gas-phase dissociative ionization e⁻ + GeMe3(OCH2CF3) → GeMe2(OCH2CF3)⁺ + CH3 + 2 e⁻ | B2GP-PLYP-D3(BJ)//ωB97X-D3(BJ) (remark: not checked against measurements) | E_th (thermochemical, 0 K) 9.81 eV
F⁻ + InH₂⁺ ion-pair channel of gas-phase InH₂F under electron impact | B2GP-PLYP-D3(BJ)//ωB97X-D3(BJ) (remark: not checked against measurements) | E_th (thermochemical, 0 K) 8.37 eV
Cl⁻ + RhH⁺ ion-pair channel of gas-phase RhHCl under electron impact | B2GP-PLYP-D3(BJ)//ωB97X-D3(BJ) (remark: not checked against measurements) | E_th (thermochemical, 0 K) 8.13 eV
gas-phase dissociative ionization e⁻ + InMe(SiH3) → InMe + SiH3⁺ + 2 e⁻ | B2GP-PLYP-D3(BJ)//ωB97X-D3(BJ) (remark: not checked against measurements) | E_th (thermochemical, 0 K) 9.08 eV